Within r²SCAN+rVV10, Cd4ZnSe5 (R3m) is found to have a C11 of 80.1 GPa, a C12 of 43.3 GPa, a C13 of 40.7 GPa, a C33 of 92.9 GPa, a C44 of 13.5 GPa and a C14 of -6.5 GPa.
C16H14CaO8 (C2/c) was studied in r²SCAN+rVV10, where its C11 equals 30.6 GPa, its C12 equals 9.9 GPa, its C13 equals 14.3 GPa, its C22 equals 22.4 GPa, its C23 equals 9.2 GPa and its C33 equals 37.8 GPa.
Within r2SCAN meta-GGA, Sr2IrCuAl4 (Amm2) is found to have a C44 of 28.2 GPa, a C55 of 30.6 GPa and a C66 of 66.5 GPa.
Mn(PO4)F (P-1) was studied in r²SCAN+U, where its C24 equals -31.7 GPa, its C25 equals -5.6 GPa, its C26 equals 18.1 GPa, its C34 equals -0.4 GPa, its C35 equals 16.4 GPa and its C36 equals 10.4 GPa.